Computed values

Q: What does GAM give for a neutral Sc-on-Pd antisite defect (Sc$_{\mathrm{Pd}}$) (next to 3 Mg, 6 Pd, 4 Sc and 1 Sn) in MgSc$_2$Pd$_4$Sn [R$\bar{3}$m] (32-atom cell, from the pure elements) (remark: doubtful: it includes the strain energy of another functional's geometry)?
A: The ΔE$_f$ is 2.45 eV.

Q: What does hybrid DFT (HSE06) give for a (100)-oriented surface of BaAg$_2$InSe$_4$ [I$\bar{4}$2m] (7.2 Å film)?
A: The work function Φ is 6.13 eV.

Q: What does r²SCAN+rVV10+SOC give for an atomically thin sheet of HfSn$_3$S$_4$Se$_4$ [Cm] (2 layers)?
A: The computed bandgap is 0.66 eV.

Task: estimate the HSEsol result for a (010)-oriented surface of La$_6$PSb$_5$ [C2/m] (6.8 Å film) (remark: doubtful: it includes the strain energy of another functional's geometry).
Answer: surface formation energy 1.11 J/m²